Calculated properties

## ordered Hf₀.₅Zr₀.₅O₂ (space group No. 7), fluorine-on-oxygen substitution complexed with an aluminum-on-zirconium substitution, polar orthorhombic phase, Hf and Zr in alternate (001) planes, charge -1, spin 1/2, on the O site with 1 Hf and 2 Zr at a mean 2.11 Å, about C1 symmetry, nucleus: Hf with 7 O at 2.05 to 2.28 Å, 3.29 Å from the atom with the most spin
DD-PBE0 on HSE06 geometries results
spin density integrated over the atom's Voronoi cell: 0.107 electrons

## monoclinic hafnium(IV) oxide, zirconium-on-hafnium substitution complexed with a tantalum-on-hafnium substitution, charge 0, spin 1/2, about C1 symmetry, nucleus: Ta with 7 O at 2.01 to 2.23 Å, part of the defect and with the most spin
PBEsol on HSE06 geometries results
spin density integrated over the atom's Voronoi cell: 0.541 electrons

## monoclinic ZrO2 (space group P21/c), Ge on Zr's site next to Hf on Zr's site, charge +1, spin 1/2, about C1 symmetry, nucleus: Hf with 7 O at 2.02 to 2.26 Å, part of the defect, 2.13 Å from the atom with the most spin
hybrid DFT (HSE06) results
spin density integrated over the atom's Voronoi cell: -0.014 electrons
s contribution to the site's PAW-sphere spin magnetisation: -0.001 electrons
l = 1 component of the spin population in the atom's PAW sphere: -0.001 electrons
d-orbital spin population in the atom's PAW sphere: -0.013 electrons

## 4H-carborundum, rhodium-on-silicon substitution, 4H polytype, charge -2, spin 3/2, on the hexagonal site of Si, about C3v symmetry, nucleus: Rh with 4 C at 2.07 to 2.09 Å, part of the defect and with the most spin
DD-PBE0 on HSE06 geometries results
spin density integrated over the atom's Voronoi cell: 1.362 electrons

## hafnon (hafnium(IV) silicate), tin-on-hafnium substitution, charge +1, spin 1/2, about C1 symmetry, nucleus: Sn with 7 O at 2.04 to 2.22 Å, part of the defect, 2.81 Å from the atom with the most spin
PBEsol on HSE06 geometries results
spin density integrated over the atom's Voronoi cell: 0.000 electrons

## zinc-blende gallium monophosphide (space group No. 216), oxygen-on-phosphorus substitution complexed with a nitrogen-on-phosphorus substitution, charge 0, spin 1/2, about Cs symmetry, nucleus: P with 4 Ga at 2.35 to 2.43 Å, 2.43 Å from the atom with the most spin, mean of 2 alike
DD-PBE0 on HSE06 geometries results
spin density integrated over the atom's Voronoi cell: 0.070 electrons

## wurtzite AlN (space group P63mc), Mn on Al's site, charge -1, spin 5/2, about C3v symmetry, nucleus: Mn with 4 N at 2.06 to 2.08 Å, part of the defect and with the most spin
hybrid DFT (HSE06) results
spin density integrated over the atom's Voronoi cell: 4.529 electrons
s contribution to the site's PAW-sphere spin magnetisation: 0.028 electrons
l = 1 component of the spin population in the atom's PAW sphere: 0.073 electrons
d-orbital spin population in the atom's PAW sphere: 4.270 electrons

## diamond cubic Si (space group Fd-3m), S on Si's site next to Sn on Si's site, charge +1, spin 1/2, about C3v symmetry, nucleus: Si with 4 Si at 2.35 to 2.36 Å, 3.86 Å from the atom with the most spin, mean of 3 alike
r²SCAN on HSE06 geometries results
remark: probably depends on the cell's size
spin density integrated over the atom's Voronoi cell: 0.007 electrons